Computed values

RbMoSeO6 (P312), +3% uniaxial strain along [11-20], other dimensions held by r2SCAN (remark: doubtful) => shortest Se–X distance (X in the first shell) 1.834 Å, maximum first-shell bond length around selenium 1.944 Å
BeCu2SnS4 (I-42m) by HSE12 => V/N 18.4 A^3/atom
MgAg2SiSe4 (I-42m), +1.5% uniaxial strain along [001] by r2SCAN (remark: without LO-TO splitting) => highest phonon wavenumber at q = 0 (without LO–TO splitting) 413 cm-1
Sc2H2O2SeS (Pm) by SevenNet-0 (machine-learned potential) (remark: without LO-TO splitting) => highest phonon wavenumber at q = 0 (without LO–TO splitting) 3355 cm-1
SrCoSi (P4/nmm) by PBEsol => bulk resistivity × MFP, basal plane 20.40 10⁻¹⁶ Ω m², product of resistivity and electron mean free path along the c direction 16.54 10⁻¹⁶ Ω m², Voigt-Reuss-Hill Poisson ratio ν_VRH 0.197, longitudinal acoustic velocity (polycrystalline average) 4.332 km/s, polycrystalline transverse sound velocity 2.662 km/s, elastic Debye temperature θD 312.7 K
PbAg2Se2 (P-3m1) by r2SCAN => V/N 24.6 A^3/atom
TiTeSe2S2 (P-1), +2.4% biaxial strain in the (100) plane by r2SCAN+D3(BJ) => strain energy per atom 6.500 meV/atom, avg. in-plane stress (+ = tension) 1.748 GPa
Ti3ZnN (Pm-3m) by r2SCAN => density of states within about 0.2 eV of the Fermi energy 0.627 states/eV per atom, Drude plasma energy ħω_p averaged over directions 3.135 eV, product of resistivity and electron mean free path, averaged over directions 14.86 10⁻¹⁶ Ω m²
K2GaAlO4 (P2/m) by LDA => ΔEf -2.43 eV per atom
Y2Ga3Al3 (Pmmm) by MS-PBEl => density of states within about 0.2 eV of the Fermi energy 0.390 states/eV per atom
AgAl7 (C2/m), on the lattice of CuAl7 by r2SCAN => density of states within about 0.2 eV of the Fermi energy 0.345 states/eV per atom
InPbI2Br (Cm) by PBEsol => min. optical phonon freq. at Γ (imag. as negative) 12.94 cm-1, average high-frequency dielectric constant 7.072, directionally averaged long-wavelength refractive index 2.659
α-strontium metasilicate (C2/c), +1.6% biaxial strain in the (100) plane by r2SCAN => strain energy per atom 3.693 meV/atom, avg. in-plane stress (+ = tension) 2.423 GPa
Ac2O3 (P-3m1) by r2SCAN+rVV10 => calculated E_gap 4.05 eV
NbMnRuIr (F-43m), +1% biaxial strain in the (111) plane by PBEsol (remark: without LO-TO splitting) => highest phonon wavenumber at q = 0 (without LO–TO splitting) 232 cm-1
CdNi2Ga (P4/mmm) by WC => calculated E_gap 0.00 eV
Cd2Zn3SSe4 (R3m), -4.5% biaxial strain in the (11-20) plane by r2SCAN => V/N 23.3 A^3/atom
La4O (Pm-3m) by BEEF-vdW => V/N 28.7 A^3/atom
MgZn4Se2Te3 (R3m) by HSE06 => calculated direct gap Eg,dir 1.639 eV
ReNbB2 (Amm2) by HSEsol => min. optical phonon freq. at Γ (imag. as negative) 192.6 cm-1
La2Ir3Ge (R-3m) by vdW-DF2 => ΔEf -0.76 eV per atom
GaAl2N3 (P63mc), +1% biaxial strain in the (0001) plane by PET-OMat-S (machine-learned potential) => orientation-averaged phonon thermal conductivity at room temperature 122.5 W/(m K), phonon thermal conductivity perpendicular to the c-axis at room temperature 142.9 W/(m K), c-axis component of the lattice thermal conductivity tensor at room temperature 81.76 W/(m K), average κL at room temperature (isotopically pure) 127.9 W/(m K)
Pt2PdGa (Fmmm) by BLYP (remark: doubtful: it includes the strain energy of another functional's geometry) => ΔEf -0.33 eV per atom
CsKTl2O2 (Cm) by HSE06 => calculated E_gap 2.04 eV
Pt3TeS2Se3 (Cm) by r2SCAN+D3(BJ) => V/N 21.0 A^3/atom
GeSi2C3 (P3m1) by PET-OMAD-S (machine-learned potential) => V/N 10.9 A^3/atom
LaAuZn2Ge (Imm2) by PBEsol => min. optical phonon freq. at Γ (imag. as negative) 48.08 cm-1, EPC constant λ 0.402, electronic mean free path at room temperature 7.937 nm
CdHgZn3S3Te2 (Cm) by optPBE-vdW => V/N 26.3 A^3/atom
Sr2Cu2ZrSe5 (C2/m) by r2SCAN => lattice parameter along the a axis 13.59 Å, lattice constant b 4.042 Å, unit-cell edge length c 9.513 Å, D_calc 5.582 g/cm^3, average nearest-neighbor distance 2.570 Å, angle β between the conventional lattice vectors a and c 116.1 degrees
Ti2Ir2BiSb (P-4m2), on the lattice of Hf2Ir2BiSb by r2SCAN (remark: without LO-TO splitting) => highest phonon wavenumber at q = 0 (without LO–TO splitting) 237 cm-1
Ag2LiAsTe2Se2 (C2) by r2SCAN (remark: doubtful: the gap is so narrow that the bands may be inverted) => reciprocal of the direction-averaged inverse hole effective mass 0.253 m0
Mg2ZrAu4Ge (P4/mmm) by r2SCAN => V/N 18.3 A^3/atom